First-principles data

PBEsol predicts that Cu7Ni [Fm-3m] has a density of states within about 0.4 eV of the Fermi level of 0.387 states/eV per atom. r²SCAN predicts that AsCu3S3Se [Ama2] has a density of states within about 0.4 eV of the Fermi level of 0.220 states/eV per atom and an energy relative to the Cm order of 3.277 meV/atom. PBEsol predicts that GePb3Si10 [R3m] has a density of states within about 0.4 eV of the Fermi level of 0.167 states/eV per atom. MS-PBEl predicts that Ge5Se7 [C2/m] (remark: doubtful) has a density of states within about 0.4 eV of the Fermi level of 0.265 states/eV per atom. LDA predicts that Cu3In3Ni2Pd4 [P3m1] has a density of states within about 0.4 eV of the Fermi level of 0.562 states/eV per atom. LAK gives BaSr2RuSb2O6 [P3m1] (+3% biaxial strain in the (0001) plane) a density of states within about 0.4 eV of the Fermi level of 0.297 states/eV per atom. LDA predicts that AgAuCoIn [I-4m2] has a density of states within about 0.4 eV of the Fermi level of 0.825 states/eV per atom and a largest spin moment on one atom of 1.067 μB. HSE06 gives GdLa6Se8 [Fm-3m] (biaxially strained by -1.2% in the (001) plane) a density of states within about 0.4 eV of the Fermi level of 0.390 states/eV per atom, a largest spin moment on one atom of 7.115 μB, an energy relative to the unstrained cell of 4.515 meV/atom and a mean in-plane stress, positive in tension of -2.117 GPa. r²SCAN predicts that C2Hf3Se2Ti [P-3m1] (same cell size and shape as Hf3TiC2S2) has a density of states within about 0.4 eV of the Fermi level of 0.198 states/eV per atom. BEEF-vdW gives Al3AsP2 [C2/m] (C2/m ordering) a density of states within about 0.4 eV of the Fermi level of 0.325 states/eV per atom and an energy relative to the Immm order of -0.069 meV/atom. SOGGA11 gives Nb3S8Ti [P-3m1] a density of states within about 0.4 eV of the Fermi level of 0.502 states/eV per atom. PBEsol predicts that spinel cobalt ferrite [Fd-3m] (external pressure of 6 GPa) (remark: doubtful: two programs disagree under PBEsol) has a density of states within about 0.4 eV of the Fermi level of 0.788 states/eV per atom and a spin polarisation near the Fermi level of -91.72 %. HSE06 gives BaCo2In8Rh4Sr [P2/m] a density of states within about 0.4 eV of the Fermi level of 0.431 states/eV per atom. PBEsol predicts that O6RuTaTi [P4_2nm] has a density of states within about 0.4 eV of the Fermi level of 0.331 states/eV per atom, a spin polarisation near the Fermi level of -47.92 % and a largest spin moment on one atom of 0.736 μB. EV93 predicts that BCFe2 [P-6m2] (same cell size and shape as Ru2BC) has a density of states within about 0.4 eV of the Fermi level of 0.730 states/eV per atom, a spin polarisation near the Fermi level of -6.36 % and a largest spin moment on one atom of 1.222 μB. r²SCAN predicts that Al6Ta5 [Cmmm] has a density of states within about 0.4 eV of the Fermi level of 0.476 states/eV per atom.